Relaxed structures from a DFT study of the reaction O-H* + (O)2GaMe* → (O)3Ga* + CH4 (later ligand exchange; following O-H* + GaMe3 → O-GaMe2* + CH4 and then O-H* + O-GaMe2* → (O)2GaMe* + CH4; the grafted Ga is bonded to two O and one OH of the surface) on hydroxylated α-Al2O3(0001), with 15.3 bridging OH per nm²

They can include metastable forms, forms that only their symmetry keeps from distorting, and reference structures, such as a clean host or a free molecule. Many lattices were held, and may come from another functional. Learned potentials proposed many of the starting structures, and made any amorphous part.

A slab (49 Al, 1 C, 1 Ga, 22 H and 84 O atoms), relaxed in r2SCAN+rVV10 with the first 35 atoms held:
157
Lattice="12.5758 0 0 -6.2879 10.891 0 0 0 22.5" pbc="T T F"
Al 0.001 0 6
Al 8.085 1.556 6
Al 3.594 3.112 6
Al -0.897 4.668 6
Al 7.187 6.224 6
Al 2.696 7.78 6
Al -1.796 9.335 6
O 11.002 0.59 6.137
O 1.299 1.069 6.137
O 3.871 1.453 6.137
O 6.511 2.146 6.137
O 9.383 2.625 6.137
O -0.621 3.009 6.137
O 2.019 3.702 6.137
O 4.892 4.181 6.137
O 7.464 4.565 6.137
O -2.472 5.258 6.137
O 0.401 5.737 6.137
O 2.972 6.121 6.137
O 5.612 6.814 6.137
O -4.091 7.293 6.137
O -1.519 7.677 6.137
O 1.121 8.369 6.137
O 3.994 8.848 6.137
O 6.565 9.233 6.137
O -3.37 9.925 6.137
O -0.498 10.404 6.137
O 2.074 10.788 6.137
Al 5.39 1.038 7.002
Al 0.899 2.594 7.002
Al 8.984 4.149 7.002
Al 4.492 5.705 7.002
Al 0.001 7.261 7.002
Al -4.49 8.817 7.002
Al 3.594 10.373 7.002
Al 2.696 0.52 7.28
Al 10.781 2.075 7.281
Al 6.288 3.631 7.278
Al 1.797 5.185 7.279
Al -2.694 6.743 7.279
Al 5.393 8.299 7.279
Al 0.896 9.855 7.277
O 4.274 0.067 8.277
O 6.789 0.557 8.277
O 9.598 0.93 8.283
O -0.216 1.624 8.282
O 2.295 2.118 8.278
O 5.106 2.489 8.276
O 7.871 3.176 8.279
O 10.382 3.668 8.279
O 0.614 4.045 8.279
O 3.378 4.735 8.277
O 5.89 5.226 8.274
O 8.7 5.598 8.276
O -1.113 6.289 8.277
O 1.397 6.782 8.273
O 4.209 7.156 8.277
O 6.971 7.846 8.278
O -3.094 8.337 8.276
O -0.284 8.711 8.277
O 2.484 9.405 8.274
O 4.993 9.895 8.28
O -4.772 10.267 8.278
Al 7.189 6.221 9.146
Al 2.693 7.781 9.127
Al 0.007 0.003 9.152
Al 8.084 1.553 9.151
Al 3.59 3.114 9.154
Al -0.896 4.669 9.151
Al -1.801 9.333 9.159
Al 5.381 1.045 9.603
Al 0.902 2.6 9.616
Al 8.98 4.143 9.606
Al 4.492 5.699 9.606
Al 0.002 7.264 9.605
Al -4.488 8.819 9.607
Al 3.597 10.372 9.609
O 2.966 6.333 10.449
O 1.326 8.279 10.439
O -0.698 10.298 10.447
O 8.366 0.108 10.473
O 11.188 0.474 10.473
O 1.112 0.961 10.463
O 3.866 1.681 10.457
O 6.701 2.031 10.458
O 9.201 2.512 10.469
O -0.619 3.232 10.472
O 2.195 3.602 10.475
O 4.708 4.074 10.458
O 7.463 4.783 10.46
O -2.292 5.137 10.462
O 0.207 5.638 10.47
O 5.804 6.698 10.457
O 8.296 7.183 10.457
O -1.52 7.89 10.458
O 3.817 8.74 10.467
O 6.569 9.458 10.461
O -3.181 9.802 10.469
Al 0.861 9.861 11.342
Al 2.703 0.508 11.383
Al 10.786 2.065 11.392
Al 6.286 3.621 11.383
Al -2.706 6.738 11.37
Al 5.417 8.3 11.382
Al 1.782 5.215 11.452
Al 12.558 0.019 11.725
Al 8.076 1.573 11.723
Al 3.559 3.139 11.715
Al -0.926 4.672 11.715
Al 7.163 6.233 11.713
Al 2.732 7.736 11.658
Al -1.783 9.341 11.752
H -0.586 6.807 12.439
O 6.932 0.443 12.545
O 4.262 7.309 12.524
H 4.813 0.612 12.632
O 9.608 1.083 12.582
O -0.417 1.541 12.63
O 2.437 1.996 12.596
O 5.104 2.658 12.566
O 7.663 3.089 12.628
O -2.043 3.544 12.618
O 0.607 4.259 12.609
O 3.162 4.649 12.621
O 6.05 5.102 12.613
O 8.705 5.762 12.562
O -1.329 6.209 12.609
O 1.582 6.735 12.633
O 6.783 7.763 12.62
O -2.931 8.213 12.612
H 7.546 8.37 12.64
O -0.244 8.929 12.594
O 5.143 9.772 12.616
O -4.766 10.428 12.565
O -2.222 10.879 12.613
H 0.346 2.146 12.662
H 8.413 3.71 12.652
H 3.892 5.287 12.677
O 2.275 9.244 12.678
H 3.012 9.872 12.831
H 2.822 1.727 13.435
H -1.611 3.261 13.43
H 6.471 4.806 13.425
H -2.53 7.929 13.438
H 5.558 9.466 13.428
H 7.04 0.201 13.464
H 9.756 1.404 13.473
H 5.243 2.965 13.463
H 0.786 4.653 13.467
H 8.847 6.059 13.462
H 4.425 7.434 13.458
H -4.588 10.686 13.47
Ga 0.931 8.084 13.697
C 0.962 8.08 15.631
H 0.139 7.478 16.022
H 1.9 7.648 15.985
H 0.866 9.091 16.032

A slab (49 Al, 1 C, 1 Ga, 22 H and 84 O atoms), relaxed in r2SCAN+rVV10 with the first 35 atoms held:
157
Lattice="12.5758 0 0 -6.2879 10.891 0 0 0 22.5" pbc="T T F"
Al 0.001 0 6
Al 8.085 1.556 6
Al 3.594 3.112 6
Al -0.897 4.668 6
Al 7.187 6.224 6
Al 2.696 7.78 6
Al -1.796 9.335 6
O 11.002 0.59 6.137
O 1.299 1.069 6.137
O 3.871 1.453 6.137
O 6.511 2.146 6.137
O 9.383 2.625 6.137
O -0.621 3.009 6.137
O 2.019 3.702 6.137
O 4.892 4.181 6.137
O 7.464 4.565 6.137
O -2.472 5.258 6.137
O 0.401 5.737 6.137
O 2.972 6.121 6.137
O 5.612 6.814 6.137
O -4.091 7.293 6.137
O -1.519 7.677 6.137
O 1.121 8.369 6.137
O 3.994 8.848 6.137
O 6.565 9.233 6.137
O -3.37 9.925 6.137
O -0.498 10.404 6.137
O 2.074 10.788 6.137
Al 5.39 1.038 7.002
Al 0.899 2.594 7.002
Al 8.984 4.149 7.002
Al 4.492 5.705 7.002
Al 0.001 7.261 7.002
Al -4.49 8.817 7.002
Al 3.594 10.373 7.002
Al 2.694 0.521 7.278
Al 10.781 2.076 7.278
Al 6.288 3.633 7.278
Al 1.797 5.187 7.281
Al -2.694 6.74 7.279
Al 5.39 8.297 7.279
Al 0.9 9.854 7.276
O 4.279 0.065 8.281
O 6.788 0.558 8.28
O 9.601 0.932 8.272
O -0.215 1.622 8.277
O 2.297 2.114 8.275
O 5.106 2.486 8.278
O 7.867 3.178 8.277
O 10.38 3.672 8.277
O 0.613 4.042 8.275
O 3.377 4.734 8.276
O 5.889 5.227 8.275
O 8.698 5.599 8.277
O -1.117 6.293 8.283
O 1.395 6.784 8.278
O 4.208 7.155 8.277
O 6.973 7.845 8.281
O -3.092 8.335 8.279
O -0.286 8.713 8.277
O 2.48 9.401 8.279
O 4.993 9.894 8.277
O -4.772 10.265 8.276
Al 0.006 0.001 9.149
Al 8.091 1.559 9.141
Al 3.589 3.114 9.149
Al -1.796 9.331 9.136
Al -0.897 4.665 9.158
Al 7.186 6.22 9.154
Al 2.697 7.776 9.157
Al 5.386 1.043 9.604
Al 0.895 2.601 9.611
Al 8.98 4.155 9.607
Al 4.486 5.706 9.61
Al -0.005 7.249 9.609
Al -4.499 8.809 9.609
Al 3.603 10.367 9.599
O 8.374 0.132 10.444
O 11.187 0.476 10.461
O 1.108 0.965 10.46
O 3.868 1.673 10.46
O 6.695 2.029 10.466
O 9.194 2.521 10.459
O -0.627 3.229 10.463
O 2.204 3.591 10.462
O 4.707 4.072 10.456
O 7.458 4.787 10.458
O -2.292 5.143 10.465
O 0.203 5.618 10.455
O 2.965 6.343 10.455
O 5.798 6.701 10.461
O 8.303 7.183 10.47
O -1.514 7.91 10.484
O 1.287 8.272 10.458
O 3.798 8.739 10.463
O 6.562 9.456 10.461
O -3.189 9.821 10.453
O -0.678 10.299 10.478
Al 0.941 9.874 11.32
Al 2.684 0.526 11.379
Al 10.78 2.07 11.379
Al 6.285 3.632 11.382
Al 1.789 5.2 11.42
Al -2.685 6.723 11.415
Al 5.383 8.295 11.388
Al 12.548 0.015 11.717
Al 8.063 1.588 11.71
Al 3.571 3.136 11.71
Al -0.935 4.69 11.732
Al 7.156 6.246 11.722
Al 2.667 7.758 11.738
Al -1.85 9.361 11.683
O 4.227 7.316 12.546
O 6.965 0.415 12.612
H 4.798 0.636 12.625
O 9.595 1.091 12.559
O -0.428 1.535 12.624
O 2.449 1.994 12.601
H 0.321 2.158 12.639
O 5.113 2.639 12.558
O 7.656 3.095 12.624
O 10.522 3.533 12.606
H 8.411 3.712 12.643
O 0.61 4.203 12.574
O 3.159 4.629 12.621
O 6.036 5.104 12.606
O 8.688 5.761 12.566
O -1.344 6.191 12.627
O 1.559 6.653 12.585
O 6.759 7.77 12.624
O -2.963 8.238 12.587
H 7.513 8.386 12.633
O 2.258 9.309 12.603
O 5.129 9.779 12.6
H 3.031 9.903 12.638
O -4.771 10.438 12.564
O -2.211 10.871 12.621
H 3.87 5.285 12.694
O -0.311 8.93 12.681
H 7.478 0.126 13.376
H 2.844 1.723 13.434
H -1.64 3.25 13.427
H 6.441 4.82 13.43
Ga 0.023 7.11 13.419
H 5.501 9.483 13.434
H -0.264 9.565 13.407
H 9.767 1.374 13.458
H 5.269 2.924 13.46
H 0.918 4.394 13.462
H 8.904 5.939 13.481
H 4.367 7.476 13.479
H -2.707 8.021 13.485
H -4.626 10.728 13.465
C -0.036 7.353 15.357
H -0.993 7.769 15.688
H 0.761 8.025 15.684
H 0.102 6.399 15.874

A slab (49 Al, 1 C, 1 Ga, 22 H and 84 O atoms), relaxed in r2SCAN+rVV10 with the first 35 atoms held:
157
Lattice="12.5758 0 0 -6.2879 10.891 0 0 0 22.5" pbc="T T F"
Al 0.001 0 6
Al 8.085 1.556 6
Al 3.594 3.112 6
Al -0.897 4.668 6
Al 7.187 6.224 6
Al 2.696 7.78 6
Al -1.796 9.335 6
O 11.002 0.59 6.137
O 1.299 1.069 6.137
O 3.871 1.453 6.137
O 6.511 2.146 6.137
O 9.383 2.625 6.137
O -0.621 3.009 6.137
O 2.019 3.702 6.137
O 4.892 4.181 6.137
O 7.464 4.565 6.137
O -2.472 5.258 6.137
O 0.401 5.737 6.137
O 2.972 6.121 6.137
O 5.612 6.814 6.137
O -4.091 7.293 6.137
O -1.519 7.677 6.137
O 1.121 8.369 6.137
O 3.994 8.848 6.137
O 6.565 9.233 6.137
O -3.37 9.925 6.137
O -0.498 10.404 6.137
O 2.074 10.788 6.137
Al 5.39 1.038 7.002
Al 0.899 2.594 7.002
Al 8.984 4.149 7.002
Al 4.492 5.705 7.002
Al 0.001 7.261 7.002
Al -4.49 8.817 7.002
Al 3.594 10.373 7.002
Al 2.694 0.521 7.278
Al 10.781 2.076 7.278
Al 6.288 3.633 7.278
Al 1.797 5.187 7.281
Al -2.695 6.74 7.279
Al 5.39 8.297 7.279
Al 0.9 9.854 7.277
O 4.279 0.065 8.281
O 6.787 0.558 8.28
O 9.601 0.933 8.273
O -0.215 1.622 8.278
O 2.297 2.113 8.275
O 5.106 2.486 8.278
O 7.867 3.179 8.278
O 10.38 3.672 8.277
O 0.613 4.042 8.275
O 3.377 4.735 8.277
O 5.889 5.227 8.275
O 8.698 5.6 8.277
O -1.117 6.293 8.283
O 1.395 6.785 8.279
O 4.208 7.156 8.277
O 6.972 7.845 8.281
O -3.093 8.335 8.279
O -0.286 8.713 8.277
O 2.48 9.401 8.279
O 4.993 9.894 8.277
O -4.773 10.265 8.277
Al 0.006 0.001 9.148
Al 8.091 1.559 9.142
Al 3.589 3.114 9.149
Al -1.796 9.331 9.135
Al -0.897 4.665 9.158
Al 7.186 6.22 9.154
Al 2.697 7.777 9.157
Al 5.386 1.044 9.604
Al 0.895 2.602 9.611
Al 8.98 4.155 9.608
Al 4.485 5.706 9.61
Al -0.005 7.249 9.609
Al -4.499 8.809 9.609
Al 3.603 10.367 9.599
O 8.373 0.133 10.444
O 11.187 0.476 10.461
O 1.108 0.965 10.461
O 3.868 1.673 10.459
O 6.695 2.029 10.467
O 9.193 2.521 10.459
O -0.628 3.229 10.463
O 2.203 3.59 10.463
O 4.707 4.072 10.457
O 7.458 4.787 10.459
O -2.293 5.144 10.465
O 0.203 5.618 10.456
O 2.965 6.344 10.456
O 5.798 6.701 10.462
O 8.302 7.184 10.47
O -1.514 7.91 10.484
O 1.287 8.272 10.458
O 3.798 8.74 10.463
O 6.562 9.456 10.462
O -3.189 9.821 10.453
O -0.678 10.299 10.478
Al 0.941 9.874 11.32
Al 2.684 0.526 11.38
Al 10.78 2.07 11.379
Al 6.285 3.632 11.383
Al 1.789 5.2 11.421
Al -2.685 6.723 11.416
Al 5.382 8.295 11.388
Al 12.548 0.016 11.716
Al 8.063 1.588 11.711
Al 3.571 3.137 11.71
Al -0.934 4.69 11.732
Al 7.157 6.247 11.722
Al 2.667 7.758 11.739
Al -1.85 9.36 11.682
O 4.227 7.317 12.547
O 6.965 0.416 12.613
H 4.798 0.636 12.625
O 9.596 1.091 12.558
O -0.428 1.536 12.624
O 2.45 1.994 12.602
H 0.32 2.16 12.638
O 5.113 2.64 12.559
O 7.656 3.096 12.625
O 10.521 3.534 12.604
H 8.411 3.712 12.643
O 0.611 4.203 12.573
O 3.159 4.629 12.621
O 6.037 5.105 12.607
O 8.688 5.763 12.568
O -1.343 6.191 12.627
O 1.559 6.654 12.587
O 6.759 7.771 12.624
O -2.962 8.239 12.587
H 7.513 8.386 12.632
O 2.257 9.309 12.604
O 5.13 9.78 12.601
H 3.031 9.902 12.639
O -4.771 10.439 12.565
O -2.211 10.872 12.62
H 3.871 5.285 12.693
O -0.311 8.931 12.679
H 7.479 0.126 13.377
H 2.846 1.724 13.435
H -1.646 3.253 13.428
H 6.444 4.821 13.43
Ga 0.023 7.112 13.42
H 5.51 9.481 13.432
H -0.264 9.568 13.404
H 9.772 1.366 13.458
H 5.268 2.927 13.46
H 0.917 4.391 13.462
H 8.903 5.942 13.483
H 4.365 7.482 13.48
H -2.706 8.023 13.486
H -4.626 10.733 13.466
C -0.058 7.362 15.357
H -1.076 7.584 15.692
H 0.593 8.183 15.67
H 0.272 6.463 15.884

A slab (49 Al, 1 C, 1 Ga, 22 H and 84 O atoms), relaxed in r2SCAN+rVV10 with the first 35 atoms held:
157
Lattice="12.5758 0 0 -6.2879 10.891 0 0 0 22.5" pbc="T T F"
Al 0.001 0 6
Al 8.085 1.556 6
Al 3.594 3.112 6
Al -0.897 4.668 6
Al 7.187 6.224 6
Al 2.696 7.78 6
Al -1.796 9.335 6
O 11.002 0.59 6.137
O 1.299 1.069 6.137
O 3.871 1.453 6.137
O 6.511 2.146 6.137
O 9.383 2.625 6.137
O -0.621 3.009 6.137
O 2.019 3.702 6.137
O 4.892 4.181 6.137
O 7.464 4.565 6.137
O -2.472 5.258 6.137
O 0.401 5.737 6.137
O 2.972 6.121 6.137
O 5.612 6.814 6.137
O -4.091 7.293 6.137
O -1.519 7.677 6.137
O 1.121 8.369 6.137
O 3.994 8.848 6.137
O 6.565 9.233 6.137
O -3.37 9.925 6.137
O -0.498 10.404 6.137
O 2.074 10.788 6.137
Al 5.39 1.038 7.002
Al 0.899 2.594 7.002
Al 8.984 4.149 7.002
Al 4.492 5.705 7.002
Al 0.001 7.261 7.002
Al -4.49 8.817 7.002
Al 3.594 10.373 7.002
Al 2.696 0.52 7.278
Al 10.779 2.074 7.28
Al 6.289 3.631 7.279
Al 1.799 5.186 7.279
Al -2.696 6.742 7.278
Al 5.391 8.298 7.28
Al 0.899 9.856 7.279
O 4.274 0.068 8.276
O 6.787 0.558 8.275
O 9.597 0.929 8.277
O -0.216 1.626 8.279
O 2.294 2.119 8.274
O 5.107 2.489 8.274
O 7.87 3.176 8.279
O 10.381 3.669 8.278
O 0.612 4.051 8.285
O 3.377 4.736 8.276
O 5.891 5.227 8.273
O 8.702 5.599 8.277
O -1.112 6.288 8.282
O 1.396 6.785 8.282
O 4.209 7.155 8.276
O 6.975 7.846 8.278
O -3.087 8.336 8.283
O -0.287 8.708 8.28
O 2.475 9.396 8.285
O 4.99 9.894 8.275
O -4.772 10.267 8.276
Al 0.002 0 9.146
Al 3.594 3.114 9.147
Al 7.189 6.221 9.149
Al 8.085 1.551 9.155
Al -0.905 4.664 9.158
Al 2.703 7.773 9.16
Al -1.795 9.344 9.159
Al 5.388 1.044 9.606
Al 0.899 2.6 9.609
Al 8.975 4.143 9.607
Al 4.494 5.704 9.607
Al -0.003 7.262 9.571
Al -4.49 8.816 9.607
Al 3.587 10.371 9.609
O 8.357 0.124 10.459
O 11.188 0.474 10.461
O 1.11 0.966 10.455
O 3.866 1.681 10.451
O 6.698 2.036 10.46
O 9.199 2.517 10.465
O -0.622 3.236 10.468
O 2.204 3.596 10.461
O 4.711 4.073 10.452
O 7.46 4.788 10.457
O -2.291 5.136 10.466
O 0.208 5.655 10.497
O 2.978 6.345 10.458
O 5.802 6.703 10.458
O 8.298 7.183 10.462
O -1.507 7.878 10.491
O 1.278 8.253 10.493
O 3.81 8.738 10.458
O 6.569 9.458 10.456
O -3.183 9.813 10.461
O -0.694 10.304 10.456
Al 2.69 0.528 11.377
Al 10.779 2.058 11.386
Al 6.289 3.626 11.381
Al 1.827 5.184 11.423
Al -2.718 6.722 11.396
Al 5.406 8.302 11.384
Al 0.891 9.881 11.413
Al 12.557 0.019 11.715
Al 8.067 1.578 11.729
Al 3.579 3.128 11.709
Al -0.942 4.655 11.733
Al 7.148 6.241 11.718
Al 2.724 7.787 11.736
Al -1.821 9.394 11.737
O 4.262 7.317 12.548
O 4.043 0.018 12.619
O 6.924 0.467 12.583
O 9.609 1.083 12.557
O -0.418 1.539 12.621
O 2.431 2.01 12.59
H 0.341 2.149 12.643
O 5.116 2.648 12.557
O 7.663 3.102 12.624
O 10.521 3.523 12.617
H 8.415 3.719 12.641
O 0.616 4.235 12.58
O 3.181 4.626 12.618
O 6.035 5.103 12.607
O 8.68 5.758 12.563
O 1.646 6.648 12.64
O 6.778 7.772 12.619
O -2.951 8.23 12.586
H 7.539 8.38 12.624
O -0.303 9.012 12.644
O 2.283 9.318 12.603
O 5.146 9.78 12.599
H 3.025 9.947 12.645
O -4.767 10.439 12.559
H 4.806 0.623 12.653
H 3.905 5.27 12.689
O -1.382 6.155 12.658
Ga -0.002 7.274 12.664
H 7.158 0.113 13.445
H 2.821 1.728 13.422
H -1.648 3.236 13.44
H 6.448 4.812 13.424
H 5.532 9.483 13.428
H 9.774 1.318 13.47
H 5.269 2.926 13.461
H 0.864 4.489 13.471
H 8.875 5.981 13.473
H 4.391 7.505 13.478
H -2.689 8.03 13.487
H -4.604 10.716 13.461
H 0.838 6.647 15.198
H -0.452 7.882 15.279
H -0.86 6.15 15.443
C -0.114 6.915 15.661
H 0.028 6.999 16.738

A slab (49 Al, 1 Ga, 18 H and 84 O atoms), relaxed in r2SCAN+rVV10 with the first 35 atoms held:
152
Lattice="12.5758 0 0 -6.2879 10.891 0 0 0 22.5" pbc="T T F"
Al 0.001 0 6
Al 8.085 1.556 6
Al 3.594 3.112 6
Al -0.897 4.668 6
Al 7.187 6.224 6
Al 2.696 7.78 6
Al -1.796 9.335 6
O 11.002 0.59 6.137
O 1.299 1.069 6.137
O 3.871 1.453 6.137
O 6.511 2.146 6.137
O 9.383 2.625 6.137
O -0.621 3.009 6.137
O 2.019 3.702 6.137
O 4.892 4.181 6.137
O 7.464 4.565 6.137
O -2.472 5.258 6.137
O 0.401 5.737 6.137
O 2.972 6.121 6.137
O 5.612 6.814 6.137
O -4.091 7.293 6.137
O -1.519 7.677 6.137
O 1.121 8.369 6.137
O 3.994 8.848 6.137
O 6.565 9.233 6.137
O -3.37 9.925 6.137
O -0.498 10.404 6.137
O 2.074 10.788 6.137
Al 5.39 1.038 7.002
Al 0.899 2.594 7.002
Al 8.984 4.149 7.002
Al 4.492 5.705 7.002
Al 0.001 7.261 7.002
Al -4.49 8.817 7.002
Al 3.594 10.373 7.002
Al 2.696 0.52 7.278
Al 10.778 2.075 7.28
Al 6.29 3.63 7.279
Al 1.799 5.184 7.279
Al -2.696 6.742 7.279
Al 5.391 8.298 7.279
Al 0.899 9.857 7.28
O 4.276 0.067 8.275
O 6.79 0.556 8.276
O 9.596 0.928 8.278
O -0.217 1.627 8.278
O 2.295 2.119 8.271
O 5.109 2.487 8.273
O 7.87 3.178 8.278
O 10.38 3.671 8.277
O 0.613 4.053 8.285
O 3.378 4.734 8.275
O 5.891 5.229 8.273
O 8.702 5.601 8.276
O -1.111 6.288 8.282
O 1.396 6.783 8.281
O 4.209 7.155 8.276
O 6.973 7.848 8.28
O -3.086 8.337 8.284
O -0.287 8.707 8.281
O 2.475 9.394 8.285
O 4.989 9.893 8.277
O -4.774 10.266 8.276
Al 0 0.004 9.142
Al 3.597 3.111 9.146
Al 8.085 1.554 9.165
Al -0.907 4.664 9.163
Al 7.191 6.221 9.151
Al 2.702 7.772 9.156
Al -1.795 9.345 9.16
Al 5.396 1.042 9.607
Al 0.9 2.603 9.607
Al 8.975 4.145 9.61
Al 4.496 5.698 9.606
Al -0.005 7.259 9.565
Al -4.492 8.818 9.608
Al 3.587 10.374 9.608
O 1.117 0.965 10.445
O 3.87 1.678 10.448
O 8.363 0.109 10.467
O 11.186 0.48 10.464
O 6.706 2.025 10.461
O 9.197 2.515 10.459
O -0.619 3.244 10.462
O 2.209 3.59 10.459
O 4.717 4.067 10.45
O 7.46 4.794 10.455
O -2.29 5.144 10.465
O 0.209 5.659 10.503
O 2.976 6.335 10.455
O 5.799 6.706 10.456
O 8.293 7.189 10.465
O -1.505 7.876 10.493
O 1.274 8.243 10.495
O 3.803 8.736 10.463
O 6.561 9.465 10.463
O -3.182 9.813 10.462
O -0.691 10.301 10.457
Al 2.696 0.527 11.375
Al 10.779 2.087 11.392
Al 6.304 3.619 11.38
Al 1.827 5.164 11.427
Al -2.723 6.724 11.402
Al 5.397 8.306 11.372
Al 0.895 9.878 11.418
Al -0.006 0.041 11.701
Al 3.592 3.119 11.707
Al -0.94 4.659 11.746
Al 7.14 6.25 11.723
Al 2.712 7.745 11.728
Al -1.817 9.395 11.739
Al 8.097 1.563 11.751
O 4.264 7.333 12.539
O 4.045 0.018 12.617
O 6.951 0.453 12.593
O 9.639 1.212 12.626
O -0.401 1.556 12.598
O 2.438 2.006 12.584
H 0.346 2.178 12.638
O 5.128 2.64 12.552
O 7.667 3.103 12.607
O 10.495 3.555 12.581
H 8.435 3.701 12.638
O 0.62 4.222 12.576
O 3.191 4.615 12.616
O 6.033 5.106 12.608
O 8.671 5.779 12.567
O 1.642 6.62 12.644
Ga 0.003 7.272 12.611
O 6.756 7.799 12.611
O -2.951 8.236 12.585
H 7.522 8.4 12.624
O -0.298 9.009 12.642
O 2.269 9.264 12.621
H 3.098 9.756 12.649
O 5.095 9.838 12.607
O -4.775 10.437 12.56
H 4.805 0.627 12.655
H 3.925 5.246 12.684
O -1.381 6.161 12.667
H 10.055 0.395 12.912
H 2.816 1.731 13.424
H 10.722 3.183 13.437
H 6.452 4.805 13.421
H 5.471 9.532 13.439
H 7.177 0.125 13.467
H 5.29 2.897 13.461
H 0.859 4.471 13.471
H 8.879 5.968 13.482
H 4.412 7.432 13.479
H -2.689 8.036 13.486
H -4.615 10.725 13.46

A slab (49 Al, 1 Ga, 18 H and 84 O atoms), relaxed in r2SCAN+rVV10 with the first 35 atoms held:
152
Lattice="12.5758 0 0 -6.2879 10.891 0 0 0 22.5" pbc="T T F"
Al 0.001 0 6
Al 8.085 1.556 6
Al 3.594 3.112 6
Al -0.897 4.668 6
Al 7.187 6.224 6
Al 2.696 7.78 6
Al -1.796 9.335 6
O 11.002 0.59 6.137
O 1.299 1.069 6.137
O 3.871 1.453 6.137
O 6.511 2.146 6.137
O 9.383 2.625 6.137
O -0.621 3.009 6.137
O 2.019 3.702 6.137
O 4.892 4.181 6.137
O 7.464 4.565 6.137
O -2.472 5.258 6.137
O 0.401 5.737 6.137
O 2.972 6.121 6.137
O 5.612 6.814 6.137
O -4.091 7.293 6.137
O -1.519 7.677 6.137
O 1.121 8.369 6.137
O 3.994 8.848 6.137
O 6.565 9.233 6.137
O -3.37 9.925 6.137
O -0.498 10.404 6.137
O 2.074 10.788 6.137
Al 5.39 1.038 7.002
Al 0.899 2.594 7.002
Al 8.984 4.149 7.002
Al 4.492 5.705 7.002
Al 0.001 7.261 7.002
Al -4.49 8.817 7.002
Al 3.594 10.373 7.002
Al 2.696 0.52 7.279
Al 10.779 2.074 7.28
Al 6.289 3.631 7.279
Al 1.799 5.185 7.279
Al -2.696 6.742 7.279
Al 5.391 8.298 7.28
Al 0.9 9.856 7.279
O 4.274 0.069 8.275
O 6.787 0.558 8.274
O 9.597 0.929 8.277
O -0.216 1.626 8.279
O 2.294 2.12 8.273
O 5.107 2.489 8.273
O 7.871 3.176 8.278
O 10.381 3.67 8.278
O 0.612 4.053 8.286
O 3.377 4.736 8.275
O 5.891 5.227 8.273
O 8.703 5.599 8.277
O -1.112 6.287 8.283
O 1.396 6.785 8.282
O 4.21 7.154 8.276
O 6.975 7.846 8.278
O -3.085 8.336 8.284
O -0.287 8.708 8.28
O 2.474 9.394 8.286
O 4.99 9.893 8.275
O -4.772 10.267 8.275
Al 0.001 0 9.146
Al 3.594 3.115 9.147
Al 7.19 6.221 9.15
Al 8.084 1.551 9.155
Al -0.906 4.663 9.161
Al 2.704 7.772 9.162
Al -1.795 9.346 9.16
Al 5.388 1.045 9.606
Al 0.899 2.601 9.61
Al 8.975 4.143 9.608
Al 4.494 5.704 9.608
Al -0.003 7.261 9.564
Al -4.49 8.816 9.607
Al 3.586 10.37 9.611
O 3.865 1.682 10.449
O 8.356 0.123 10.458
O 11.188 0.474 10.459
O 1.109 0.966 10.454
O 6.699 2.036 10.459
O 9.199 2.516 10.464
O -0.622 3.237 10.469
O 2.204 3.597 10.461
O 4.711 4.072 10.451
O 7.46 4.788 10.457
O -2.291 5.136 10.468
O 0.208 5.661 10.503
O 2.978 6.345 10.458
O 5.803 6.703 10.457
O 8.299 7.183 10.462
O -1.502 7.874 10.496
O 1.273 8.25 10.497
O 3.809 8.736 10.458
O 6.569 9.458 10.455
O -3.182 9.812 10.461
O -0.695 10.304 10.454
Al 2.689 0.53 11.376
Al 10.778 2.057 11.386
Al 6.29 3.625 11.382
Al 1.829 5.183 11.427
Al -2.72 6.721 11.4
Al 5.407 8.302 11.385
Al 0.891 9.884 11.416
Al 12.557 0.019 11.715
Al 8.067 1.578 11.73
Al 3.58 3.127 11.709
Al -0.943 4.653 11.738
Al 7.148 6.24 11.719
Al 2.726 7.786 11.742
Al -1.822 9.398 11.739
O 4.266 7.315 12.547
O 4.042 0.022 12.617
O 6.923 0.469 12.583
O 9.609 1.081 12.555
O -0.419 1.538 12.621
O 2.428 2.012 12.586
H 0.339 2.15 12.645
O 5.117 2.647 12.555
O 7.663 3.102 12.622
O 10.517 3.52 12.615
H 8.416 3.719 12.642
O 0.616 4.234 12.582
O 3.184 4.624 12.618
O 6.035 5.103 12.605
O 8.68 5.758 12.565
O 1.646 6.647 12.642
Ga -0.001 7.277 12.593
O 6.779 7.772 12.617
O -2.95 8.23 12.587
H 7.54 8.379 12.626
O -0.304 9.014 12.643
O 2.282 9.319 12.602
O 5.145 9.78 12.596
H 3.024 9.948 12.645
O -4.766 10.438 12.556
H 4.805 0.627 12.654
H 3.908 5.267 12.691
O -1.38 6.155 12.665
H 7.146 0.116 13.448
H 2.811 1.732 13.422
H -1.662 3.231 13.441
H 6.444 4.81 13.425
H 5.519 9.488 13.432
H 9.774 1.305 13.471
H 5.27 2.917 13.461
H 0.862 4.502 13.47
H 8.872 5.983 13.476
H 4.399 7.49 13.478
H -2.676 8.03 13.484
H -4.6 10.705 13.46
